DFT results

| compound | case | theory | remark | NQCC C_Q for Ga-71 [MHz] |
|---|---|---|---|---|
| amorphous InGaZnO4 | Ga atom (bonded to 4 O at 1.82 to 1.85 Å), defect-free, quenched sample 2 | HSE06 on r2SCAN geometries | such values missed their lab check; a learned potential made the glass; the sign means little, as η is near 1 | 11.6 |